crystal; system; theory; remark; molecular adsorption energy (negative if bound) [eV]
amorphous SiO2 with 4.1 OH per nm²; "Mo(CO)6 adsorbed on a full inhibitor layer of pivalic acid (bound by tBuCOOH + OH* → C5H9O2* + H2O; 2.8 per nm²), 1.45 nm² cell"; optB88-vdW//r2SCAN+rVV10; "not checked against measurements; one patch of a glass that a learned potential made; the slab has a lower form"; -0.74
bare W(110) surface; "isopropoxodimethylaluminium adsorbed on a full inhibitor layer of bis(dimethylamino)dimethylsilane (bound by SiMe2(NMe2)2 → SiC4H12N* + C2H6N*; 1.3 per nm²), less one molecule per cell,, 1.48 nm² of surface per supercell"; r2SCAN+rVV10; not checked against measurements; -2.74
amorphous HfO2 film surface with an areal OH density of 6.7/nm²; "H2O adsorbed on a full inhibitor layer of CF3COOH (bound by CF3COOH + OH* → C2O2F3* + H2O; 4.2 per nm²), 1.19 nm² of surface per supercell"; r2SCAN+rVV10; "this method missed its lab check on layers' densities and losses; one patch of a glass that a learned potential made"; -1.26
TiN(111), with a full layer of O in the places of the next N, and H on one O in three; RuO4 adsorbed, 0.93 nm² cell; r2SCAN+rVV10; "not checked against measurements; includes a rearrangement of the surface"; -3.50
bare Mo(110) surface; "bis(ethylcyclopentadienyl)ruthenium adsorbed on a full inhibitor layer of butanethiol (bound by BuSH → C4H9S* + ½ H2; 5.9 per nm²), 1.54 nm² of surface per supercell"; r2SCAN+rVV10; not checked against measurements; -0.52
bare Ru(0001) surface; "(cyclopentadienyl)tris(dimethylamido)hafnium adsorbed on a full inhibitor layer of butanal (bound by butanal → C4H7O* + ½ H2; 3.8 per nm²), 1.57 nm² of surface per supercell"; r2SCAN+rVV10; not checked against measurements; -0.77
amorphous Si3N4 with 4.3 NH2 and 4.3 NH per nm²; "tetrakis(dimethylamido)hafnium adsorbed on a full inhibitor layer of benzotriazole (bound by benzotriazole + NH2* → C6H4N3* + NH3; 3.4 per nm²), less one molecule per cell,, 1.16 nm² cell"; rev-vdW-DF2//r2SCAN+rVV10; "not checked against measurements; one patch of a glass that a learned potential made; the slab has a lower form"; -0.89
bare Cu(111) surface; "H2O adsorbed on a full inhibitor layer of pivalic acid (bound by tBuCOOH → C5H9O2* + ½ H2; 3.4 per nm²), 1.48 nm² of surface per supercell"; r2SCAN+rVV10; this method missed its lab check on layers' densities and losses; -1.19
amorphous Al2O3 film surface with an areal OH density of 7.2/nm²; B2H6 adsorbed, 1.11 nm² of surface per supercell; optB88-vdW//r2SCAN+rVV10; "not checked against measurements; includes a surface proton's move; one patch of a glass that a learned potential made; the slab has a lower form"; -0.57
(2×1)-reconstructed Si0.5Ge0.5(100) with each dimer atom capped by one H; tricarbonyl(trimethylenemethane)ruthenium adsorbed, 1.22 nm² of surface per supercell; optB88-vdW//r2SCAN+rVV10; "not checked against measurements; one random arrangement of the alloy"; -0.55
amorphous TiO2 film surface with an areal OH density of 4.1/nm²; "bis(ethylcyclopentadienyl)ruthenium adsorbed on a full inhibitor layer of acetic acid (bound by AcOH + OH* → C2H3O2* + H2O; 4.1 per nm²), 1.46 nm² of surface per supercell"; rev-vdW-DF2//r2SCAN+rVV10; "not checked against measurements; one patch of a glass that a learned potential made"; -0.89